Computed values

According to G0W0@ωB97X-D3(BJ)//ωB97X-D3(BJ), gaseous SiH2MeCl (name: chloro(methyl)silane) has a binding energy of occupied level 7 counted down from the HOMO, degenerate levels counted once of 17.8 eV.

According to G0W0@ωB97X-D3(BJ)//ωB97X-D3(BJ), gaseous CF2Br2 (name: dibromodifluoromethane) has a binding energy of occupied level 7 counted down from the HOMO, degenerate levels counted once of 16.1 eV, a binding energy of occupied level 8 counted down from the HOMO, degenerate levels counted once of 16.8 eV and a binding energy of occupied level 9 counted down from the HOMO, degenerate levels counted once of 19.0 eV.

At the G0W0@ωB97X-D3(BJ)//ωB97X-D3(BJ) level, gaseous Rh(SiH3)(CO)2 (name: dicarbonyl(silyl)rhodium) (remark: not checked against measurements) shows a binding energy of occupied level 7 counted down from the HOMO, degenerate levels counted once of 12.2 eV, a binding energy of occupied level 8 counted down from the HOMO, degenerate levels counted once of 14.8 eV, a binding energy of occupied level 9 counted down from the HOMO, degenerate levels counted once of 16.4 eV, a binding energy of occupied level 10 counted down from the HOMO, degenerate levels counted once of 16.7 eV, a binding energy of occupied level 11 counted down from the HOMO, degenerate levels counted once of 17.7 eV and a binding energy of occupied level 12 counted down from the HOMO, degenerate levels counted once of 19.3 eV.

At the G0W0@ωB97X-D3(BJ)//ωB97X-D3(BJ) level, gaseous AsHMe2 (name: dimethylarsine) (remark: not checked against measurements) shows a binding energy of occupied level 7 counted down from the HOMO, degenerate levels counted once of 22.4 eV and a binding energy of occupied level 8 counted down from the HOMO, degenerate levels counted once of 23.4 eV.

At the G0W0@ωB97X-D3(BJ)//ωB97X-D3(BJ) level, gaseous ReS (name: rhenium monosulfide) (remark: not checked against measurements; a ground state's spin is unsure) shows a binding energy of occupied level 7 counted down from the HOMO, degenerate levels counted once of 11.5 eV, a binding energy of occupied level 8 counted down from the HOMO, degenerate levels counted once of 19.7 eV and a binding energy of occupied level 9 counted down from the HOMO, degenerate levels counted once of 20.3 eV.

According to G0W0@ωB97X-D3(BJ)//ωB97X-D3(BJ), gaseous TiCp(OMe)3 (name: (cyclopentadienyl)trimethoxotitanium) (remark: not checked against measurements) has a binding energy of occupied level 7 counted down from the HOMO, degenerate levels counted once of 13.4 eV, a binding energy of occupied level 8 counted down from the HOMO, degenerate levels counted once of 13.9 eV, a binding energy of occupied level 9 counted down from the HOMO, degenerate levels counted once of 14.5 eV, a binding energy of occupied level 10 counted down from the HOMO, degenerate levels counted once of 14.9 eV, a binding energy of occupied level 11 counted down from the HOMO, degenerate levels counted once of 15.0 eV and a binding energy of occupied level 12 counted down from the HOMO, degenerate levels counted once of 15.2 eV.

According to G0W0@ωB97X-D3(BJ)//ωB97X-D3(BJ), gaseous CoCp(CO)(PH3) (name: carbonyl(cyclopentadienyl)(phosphine)cobalt) (remark: not checked against measurements) has a binding energy of occupied level 7 counted down from the HOMO, degenerate levels counted once of 11.4 eV, a binding energy of occupied level 8 counted down from the HOMO, degenerate levels counted once of 13.0 eV, a binding energy of occupied level 9 counted down from the HOMO, degenerate levels counted once of 13.8 eV, a binding energy of occupied level 10 counted down from the HOMO, degenerate levels counted once of 14.0 eV, a binding energy of occupied level 11 counted down from the HOMO, degenerate levels counted once of 14.1 eV and a binding energy of occupied level 12 counted down from the HOMO, degenerate levels counted once of 14.8 eV.

At the G0W0@ωB97X-D3(BJ)//ωB97X-D3(BJ) level, gaseous MoO2Cl(NH2) (name: amidochlorodioxomolybdenum) (remark: not checked against measurements) shows a binding energy of occupied level 7 counted down from the HOMO, degenerate levels counted once of 14.0 eV, a binding energy of occupied level 8 counted down from the HOMO, degenerate levels counted once of 14.1 eV, a binding energy of occupied level 9 counted down from the HOMO, degenerate levels counted once of 14.6 eV, a binding energy of occupied level 10 counted down from the HOMO, degenerate levels counted once of 14.8 eV, a binding energy of occupied level 11 counted down from the HOMO, degenerate levels counted once of 15.8 eV and a binding energy of occupied level 12 counted down from the HOMO, degenerate levels counted once of 18.1 eV.